Simulation summary

BaZrO3 in Imma, electrons by HSE06+SOC -> Seebeck coefficient at 900 K (doping 1e+18 per cm³) -689 μV/K, Seebeck coefficient at 900 K (doping 1e+19 per cm³) -491 μV/K, Seebeck coefficient at 900 K (doping 1e+20 per cm³) -297 μV/K, Seebeck coefficient at 900 K (doping 1e+21 per cm³) -129 μV/K
Ag₂CdSiS₄ in I-42m, tetragonal, free carriers (electrons) by HSE06+SOC -> Seebeck coefficient at 900 K (doping 1e+18 per cm³) -450 μV/K, Seebeck coefficient at 900 K (doping 1e+19 per cm³) -257 μV/K, Seebeck coefficient at 900 K (doping 1e+20 per cm³) -99 μV/K